{"compound": "Ti6FeGa2", "space_group": "P-62m, no. 189", "method": "GGA-PBEsol", "density of states within about 0.2 eV of the Fermi level [states/eV per atom]": 1.272}
{"compound": "ZrPt5Ag2", "space_group": "I4/mmm, no. 139", "method": "r²SCAN", "density of states within about 0.2 eV of the Fermi level [states/eV per atom]": 0.589, "shear modulus (Hill average) [GPa]": 66.95, "Young's modulus (Hill average) [GPa]": 179.8, "elastic constant C11 [GPa]": 265.4, "elastic constant C12 [GPa]": 156.4, "elastic constant C13 [GPa]": 160.5}
{"compound": "MgPd2Ga", "space_group": "Fm-3m, no. 225", "method": "r²SCAN", "density of states within about 0.2 eV of the Fermi level [states/eV per atom]": 0.372, "mean Fermi velocity [10⁵ m/s]": 9.216, "shear modulus (Hill average) [GPa]": 32.35, "Young's modulus (Hill average) [GPa]": 89.86, "elastic constant C11 [GPa]": 147.0, "elastic constant C12 [GPa]": 128.3}
{"compound": "Ca6Sc2O", "space_group": "Fm-3m, no. 225", "method": "r²SCAN", "density of states within about 0.2 eV of the Fermi level [states/eV per atom]": 1.417}
{"compound": "Sr2Ag2PtO2Se2", "space_group": "I4/mmm, no. 139", "method": "PBEsol+U", "density of states within about 0.2 eV of the Fermi level [states/eV per atom]": 0.421}
{"compound": "Pb2SnZnTe4", "space_group": "P4/mmm, no. 123", "method": "rSCAN", "density of states within about 0.2 eV of the Fermi level [states/eV per atom]": 0.150}
{"compound": "ZnPbGe4N2", "space_group": "P-6m2, no. 187", "method": "rev-vdW-DF2", "density of states within about 0.2 eV of the Fermi level [states/eV per atom]": 0.389}
{"compound": "cobalt aluminide (CoAl)", "space_group": "P2_13, no. 198", "system": "in the unit cell of PtAl", "method": "MS2", "density of states within about 0.2 eV of the Fermi level [states/eV per atom]": 0.716, "spin polarisation near the Fermi level [%]": -75.47, "largest spin moment on one atom [μB]": 1.281}
{"compound": "Nb2CrMo", "space_group": "P4/mmm, no. 123", "method": "rMS-RPBEl", "density of states within about 0.2 eV of the Fermi level [states/eV per atom]": 0.751, "mean Fermi velocity [10⁵ m/s]": 6.231}
{"compound": "CeZrSbO6", "space_group": "P312, no. 149", "method": "GGA-PBEsol", "density of states within about 0.2 eV of the Fermi level [states/eV per atom]": 0.644, "spin polarisation near the Fermi level [%]": 78.33, "largest spin moment on one atom [μB]": 0.806}
{"compound": "Ta2W4Mo", "space_group": "R-3m, no. 166", "system": "under uniaxial strain of +2.4% in the [0001] direction", "method": "SCAN+rVV10", "density of states within about 0.2 eV of the Fermi level [states/eV per atom]": 0.354}
{"compound": "Mo5Ru", "space_group": "P4/mmm, no. 123", "method": "BEEF-vdW", "density of states within about 0.2 eV of the Fermi level [states/eV per atom]": 1.044}
{"compound": "D022 VAl3", "space_group": "I4/mmm", "system": "+2% biaxial strain in the (110) plane, other dimensions held", "method": "MVS", "density of states within about 0.2 eV of the Fermi level [states/eV per atom]": 0.241, "mean Fermi velocity [10⁵ m/s]": 2.209}
{"compound": "In2GaP2As", "space_group": "Immm, no. 71", "system": "P = 10 GPa", "method": "WC", "density of states within about 0.2 eV of the Fermi level [states/eV per atom]": 0.480}
{"compound": "MgGa6Al", "space_group": "P4/mmm", "system": "at 10 GPa", "method": "OFR2", "density of states within about 0.2 eV of the Fermi level [states/eV per atom]": 0.337}
{"compound": "Sc2Ti6N", "space_group": "Fm-3m", "system": "-1.5% uniaxial strain along [001]", "method": "revTPSS", "density of states within about 0.2 eV of the Fermi level [states/eV per atom]": 1.274}